* the reaction CH2CH(CH2)N* → CH2CHCH2* + N* on Al-terminated NiAl(100): RPBE//rev-vdW-DF2 (remark: not checked against measurements) ΔE_r (each adsorbed species calculated separately) -0.28 eV
* hydroxylated ZnO (wurtzite) (0001), 5.6 bridging OH/nm^2, reaction O-InMe(dmp)* + H2O → O-In(OH)(dmp)* + CH4 (co-reactant's ligand exchange; following O-H* + InMe2(dmp) → O-InMe(dmp)* + CH4; the grafted In is bonded to one O and one OH of the surface; dmp = 3-dimethylaminopropyl), A = 1.08 nm² per surface cell: r2SCAN+rVV10 (remark: not checked against measurements; other bonds change too; the polar slab has an unscreened field; the reference surface relaxed to a lower form) energy of the separated products relative to the separated reactants -0.58 eV, pre-desorption reaction energy, from separated reactants to adsorbed products -0.70 eV, energy of desorption of the gaseous product 0.12 eV
* elementary step Mo(NH3)I3* → Mo(NH2)I3* + H* on β-Mo2N(001) (Mo/N termination): optB88-vdW//rev-vdW-DF2 (remark: this method puts whole depositions too far uphill; close to its periodic image, so may depend on the cell's size; the program warned about an electronic state) ΔE_r (each adsorbed species calculated separately) -1.27 eV
* reaction NH2* → NH* + H* on Rh(211) precovered with 9.4 NH per nm², in-plane cell area 1.07 nm²: rev-vdW-DF2 (remark: not checked against measurements) ΔE_r (each adsorbed species calculated separately) 0.86 eV
* reaction SiH4* + F* → SiH3* + HF* on Si-terminated Mo3Si(110) precovered with 17.7 F per nm², in-plane cell area 1.35 nm²: rev-vdW-DF2 (remark: not checked against measurements; the surface itself rearranges; it may split as it lands; the layer rearranges into a higher form than its reference, and a lower one may exist) ΔE_r (each adsorbed species calculated separately) 1.35 eV
* hydroxylated monoclinic HfO2(-111), with 2.3 terminal OH and 2.3 bridging OH per nm², reaction O-H* + O-Hf(OtBu)3* → (O)2Hf(OtBu)2* + tBuOH (later ligand exchange; following O-H* + Hf(OtBu)4 → O-Hf(OtBu)3* + tBuOH; the grafted Hf is bonded to two O of the surface), 1.31 nm² cell: rev-vdW-DF2//r2SCAN+rVV10 (remark: not checked against measurements) ΔE_r at the best site identified, products at infinite separation 1.62 eV
* dissociation of Al(Me-amd)(C2H5)2* into Al(C2H5)2* and Me-amd* on Ni2Al3(10-11) with Al termination, Me-amd: N,N'-dimethylacetamidinate: optB88-vdW//rev-vdW-DF2 (remark: this method puts whole depositions too far uphill) ΔE_r (each adsorbed species calculated separately) -0.06 eV
* CH3CCHC(CH3)O(ads) → CH3CCHCCH3(ads) + O(ads) on Al/Cu-terminated θ-CuAl2(101): r2SCAN+rVV10//rev-vdW-DF2 (remark: not checked against measurements; the surface itself rearranges) ΔE_r (each adsorbed species calculated separately) -0.87 eV
* the reaction cyclo[C(CH3)(SiI3)CHCHCHCH]* → (MeCp)* + SiI3* on Si-terminated ZrSi2(021) (axes c < a < b): optB88-vdW//rev-vdW-DF2 (remark: not checked against measurements) ΔE_r (each adsorbed species calculated separately) -1.26 eV
* decomposition of surface-bound H2O2 to 2 surface-bound OH fragments on the Pt(111) facet: rev-vdW-DF2 (remark: not checked against measurements) ΔE_r (each adsorbed species calculated separately) -1.65 eV
* clean Al(111), reaction Et* → CH2=CH2* + H* (ligand's decomposition on a metal; following C2H6 → Et* + H), A = 1.10 nm² per surface cell: rev-vdW-DF2//r2SCAN+rVV10 (remark: not checked against measurements) reaction energy (negative = exothermic) 1.18 eV, reaction energy for forming the product at the most favorable site found 0.94 eV
* the reaction Mo((CH3)3CN)(N(CH3)2)* → Mo(N(CH3)2)* + (CH3)3CN* on Mo/Si-terminated tetragonal MoSi2(110): r2SCAN+rVV10//rev-vdW-DF2 (remark: this method puts whole depositions too far uphill) ΔE_r (each adsorbed species calculated separately) 0.32 eV